Calculated properties

Ba$_{2}$SeS$_{5}$ (C2)
functional: HSE06 hybrid DFT
remark: doubtful: it includes the strain energy of another functional's geometry
mixing energy relative to BaS$_{3}$ and BaSe$_{3}$ in the Aea2 structure: 0.177 meV per atom